Calculated properties

According to r2SCAN molecular dynamics, the recoil ejection of AlH from the surface of initially bare Al(111), then modified (added H: 7.3 per nm²) (kick along the outward normal to the group AlH as a whole, which has 2 Al-Al and 3 Al-H bonds to the surface and whose Al lies 1.58 Å below the highest atom, 0.83 nm² cell at 0 K, one trajectory after a recoil of 3.967 eV, the departing fragment being the kicked atoms with any ligands that hung on them, less any that have broken away) (remark: the fragment may still share charge with the slab where its flight was stopped) has a sphere-projected magnetic moment of the leaving fragment at 10.15 fs of 0.00 Bohr magnetons, a sphere-projected magnetic moment of the leaving fragment at 21.87 fs of 0.00 Bohr magnetons, a sphere-projected magnetic moment of the leaving fragment at 37.5 fs of 0.00 Bohr magnetons, a sphere-projected magnetic moment of the leaving fragment at 55.28 fs of 0.00 Bohr magnetons and a sphere-projected magnetic moment of the leaving fragment at 72.87 fs of 0.00 Bohr magnetons.

At the r2SCAN molecular dynamics level, the recoil ejection of HfF2 from the surface of m-HfO₂(1̄11) surface, modified from bare by replacing O with 2 F (10.7 nm⁻²) (10.88 eV kick of the HfF₂ group as a whole away from the surface along its normal, attached through 4 Hf-F bonds, Hf 1.63 Å below the topmost atom, 1.31 nm² cell at 0 K, one trajectory, fragment = kicked atoms with any co-departing ligands, minus dropped ones) (remark: may be off, as the trajectory didn't conserve energy well) shows a sphere-projected magnetic moment of the leaving fragment at 179.97 fs of 0.00 Bohr magnetons.

At the r2SCAN molecular dynamics level, the recoil ejection of Al(OH) from the surface of reconstructed OH-terminated amorphous Al₂O₃ (17.14 eV kick of the Al(OH) group as a whole away from the surface along its normal, attached through 3 Al-O bonds, Al 1.63 Å below the topmost atom, 1.11 nm² cell at 0 K, one trajectory, fragment = kicked atoms with any co-departing ligands, minus dropped ones) (remark: a learned potential made the glass) shows a sphere-projected magnetic moment of the leaving fragment at 83.8 fs of 0.21 Bohr magnetons.

At the r2SCAN molecular dynamics level, the recoil ejection of Cl from the surface of (2×1)-reconstructed Si(100) surface with one H per dimer atom, to which 2.5 HCl per nm² are then added (kick along the outward normal to the Cl atom, which has 1 Cl-Si bond to the surface and is outermost, 1.18 nm² cell at 0 K, one trajectory after a recoil of 4.792 eV, the departing fragment being the kicked atoms with any ligands that hung on them, less any that have broken away) shows a sphere-projected magnetic moment of the leaving fragment at 10.2 fs of 0.00 Bohr magnetons, a sphere-projected magnetic moment of the leaving fragment at 22.09 fs of 0.00 Bohr magnetons, a sphere-projected magnetic moment of the leaving fragment at 35.26 fs of 0.00 Bohr magnetons, a sphere-projected magnetic moment of the leaving fragment at 57.26 fs of 0.00 Bohr magnetons, a sphere-projected magnetic moment of the leaving fragment at 118.86 fs of 0.05 Bohr magnetons and a sphere-projected magnetic moment of the leaving fragment at 190.52 fs of 0.08 Bohr magnetons.

At the r2SCAN molecular dynamics level, the recoil ejection of N from the surface of β-Si₃N₄(0001) covered with NH₂ (6.0 nm⁻²) and NH (6.0 nm⁻²) (kick along the outward normal to the N atom, which has 3 N-Si bonds to the surface and lies 2.10 Å below the highest atom, 1.50 nm² cell at 0 K, one trajectory after a recoil of 13.11 eV, the departing fragment being the kicked atoms with any ligands that hung on them, less any that have broken away) shows a sphere-projected magnetic moment of the leaving fragment at 4.08 fs of 0.00 Bohr magnetons, a sphere-projected magnetic moment of the leaving fragment at 8.67 fs of 0.00 Bohr magnetons, a sphere-projected magnetic moment of the leaving fragment at 13.68 fs of 0.00 Bohr magnetons, a sphere-projected magnetic moment of the leaving fragment at 23.83 fs of 1.12 Bohr magnetons, a sphere-projected magnetic moment of the leaving fragment at 38.83 fs of 1.35 Bohr magnetons and a sphere-projected magnetic moment of the leaving fragment at 67.33 fs of 1.47 Bohr magnetons.